First-principles data

CdS [F-43m], shear plane (111), shear direction [11-2], remaining stresses zero by RPBE (remark: not checked against measurements; another distortion may set in much earlier) → engineering shear strain at the peak stress 49 %
amorphous oxide of In and Zn in the atomic ratio 1:2, O atom (bonded to 1 In and 3 Zn; 2.90 Å from the defect) at an O vacancy holding one H (charge -1; as H on metal; the missing O was bonded to 3 In and 2 Zn; nearest metals In at 1.8 Å, Zn at 2.1 Å, In at 2.3 Å, In at 2.8 Å and Zn at 2.9 Å) by DFT (r2SCAN) (remark: such values missed their lab check; a learned potential made the glass; it may ionize in a larger cell; metals trap two of the electrons, and in HSE06 such forms are almost never as stable as charge +1) → quadrupole coupling C_Q of ¹⁷O -3.14 MHz, field-gradient asymmetry η 0.75
the fcc Ir(111) / Ir2Si-terminated MnP-type IrSi(101) junction, listed from the bottom up, matched at 12:3 surface cells, strained by up to 1.8%, close-packed rows parallel by DFT (r2SCAN) (remark: an idealized interface) → net Bader charge per area of the lower Ir -1.6 e/nm², net Bader charge per area of the upper IrSi 1.6 e/nm²
reaction Ti(C6H6)2* → Ti(cyclo[CCHCHCHCHCH])(C6H6)* + H* on Si/Ti-terminated Ti5Si3(0001) by optB88-vdW//rev-vdW-DF2 (remark: the same calculation in rev-vdW-DF2 missed its lab check; the program warned about an electronic state) → activation barrier from the adsorbed reactant 0.21 eV, energy of the transition state relative to the gas-phase reactant -2.30 eV
layered hexagonal (held flat) AlN with Y on 25% of the cation sites, with the dopants filling adjacent basal planes in turn, stress-free, Al36Y12N48 cell by HSE06 on r2SCAN+rVV10 geometries (remark: not checked against measurements) → highest filled level relative to the wurtzite phase's (aligned at the anions) 0.92 eV, lowest empty level relative to the wurtzite phase's (aligned at the anions) 0.04 eV
gaseous InMe(hfac), name: (hexafluoroacetylacetonato)(methyl)indium by G0W0@ωB97X-D3(BJ)//ωB97X-D3(BJ) (remark: not checked against measurements) → binding energy of occupied level 19 (counted from the highest, with levels of like energy grouped) 17.1 eV, binding energy of occupied level 20 (counted from the highest, with levels of like energy grouped) 18.5 eV, binding energy of occupied level 21 (counted from the highest, with levels of like energy grouped) 18.6 eV, binding energy of occupied level 22 (counted from the highest, with levels of like energy grouped) 20.5 eV, binding energy of occupied level 23 (counted from the highest, with levels of like energy grouped) 21.1 eV, binding energy of occupied level 24 (counted from the highest, with levels of like energy grouped) 22.1 eV
binding of the HO2⁻ anion to [Ba(H2O)9]²⁺ yielding [Ba(HO2)(H2O)8]⁺ + H2O in water, ligand, in any protonation state: peroxide by LC-ωPBE-D3(BJ)/SMD//B3LYP-D4 with no outer waters (remark: the same calculation in ωB97M-V/SMD missed its lab check; the method's mean absolute error on like measurements is 10.4 log units) → log10 of the binding constant at 25 °C 4.4
hydroxylated monoclinic HfO2(-111), with 2.3 terminal OH and 2.3 bridging OH per nm², reaction O-H* + SiH4 → O-SiH3* + H2 (first ligand exchange), 1.31 nm² cell by r2SCAN+rVV10 → length of the new Si-O bond in the product 1.63 Å
bare Ta(110) slab, surface Ta atom (bonded to 10 Ta, and to 2 Cl and Mo of the adsorbate; 0.2 Å above the adsorbate-free surface's top heavy atom; one of 2 alike) beside reacted MoCl5 (split into Mo (on Ta) and 5 × Cl (on Ta)), at a coverage of 0.81/nm² by r2SCAN+rVV10 (remark: other products may be lower) → shortest bond length Ta-Ta 2.82 Å, longest bond length Ta-Ta 3.41 Å, shortest bond length Ta-Cl (to the adsorbate) 2.66 Å, longest bond length Ta-Cl (to the adsorbate) 2.68 Å, bond length Ta-Mo (to the adsorbate) 2.76 Å
zinc-blende SiGe [F-43m], P on Ge's site next to Sb on Si's site, an ordered alloy, charge 0, atom: P with 3 Si at 2.26 to 2.27 Å, part of the defect by DFT (r2SCAN) → Bader charge of P (ground state) -1.49 e
reaction NiCl2* + H* → NiCl* + HCl* on Al/Ni-terminated NiAl(110) precovered with 12.8 H per nm², A = 0.94 nm² by rev-vdW-DF2 (remark: the layer rearranges into a higher form than its reference, and a lower one may exist) → Ni-Cl distance in the transition state (breaking bond) 3.30 Å, Cl-H distance in the transition state (forming bond) 1.33 Å, magnitude of the transition state's imaginary frequency (rigid slab) 30 cm-1, net Bader charge on the adsorbate in the transition state -0.83 e, zero-point correction to the forward barrier -0.04 eV
SiO2 [P3_121], α-quartz phase, tensile loading in the [2-1-10] direction, remaining stresses relaxed to zero by RPBE (remark: past the first instability in r2SCAN) → true tensile stress (at 27.5% tensile strain) 37.5 GPa, true tensile stress (at 30% tensile strain) 40.1 GPa
shorted metal-ferroelectric-metal structure of Pca2_1 Hf0.5Zr0.5O2(001) with W(110) as top and bottom electrodes, 8 cation planes thick, ordered alloy, bcc W strained to fit the film, abrupt single-domain model, polarization counted from cubic fluorite, with Mo in place of all the outermost cations and 1 O added for each outermost cation at its top interface by PBEsol on r2SCAN+rVV10 geometries (remark: not checked against measurements; an energy is sensitive to spin) → energy difference between the polarities (polarized up minus down) -1.08 J/m²
reaction Al(CH3)2Cl* → Al(CH3)2* + Cl* on Al-terminated θ-CuAl2(001) precovered with 2.2 hfac per nm², 1.83 nm² cell, hfac: hexafluoroacetylacetonate by harmonic transition-state theory on optB88-vdW//rev-vdW-DF2 (remark: the same calculation in rev-vdW-DF2 missed its lab check on clean surfaces' barriers; the layer rearranges into a lower form than its reference; the layer has a lower arrangement that the search missed; the surface itself rearranges; counts from the reactant's rearranged layer; the top may be too high, as its layer is in a higher form than the reactant's; the search may have missed a lower arrangement of the layer; may be too fast, as any rise to the separated fragments isn't counted) → log10 of the forward rate constant in s⁻¹ (200 °C) 7.3, log10 of the forward rate constant in s⁻¹ (300 °C) 8.3, log10 of the forward rate constant in s⁻¹ (400 °C) 9.0
Pd(111) with 1.0 Br per nm² on its terrace, etch step *Pd + *Br → PdBr(g) (the Pd is an adatom, and takes Br from the terrace), 1.05 nm² cell by r2SCAN+rVV10 (remark: not checked against measurements; r2SCAN+rVV10's magnetism here may be an artefact) → reaction energy (to the adsorbed products, before desorption) 0.01 eV
AlSb [F-43m], Sb_Al substitutional defect at a 30° Shockley partial with Al core, Burgers vector 1/6⟨112⟩, line along ⟨110⟩, glide plane (111), core structure: glide set, with its core atoms paired along the line, one defect per 17.5 Å of line by DFT (r2SCAN) (remark: this method missed its lab check in Si) → binding energy to the dislocation (positive if they attract, charge 0) 0.83 eV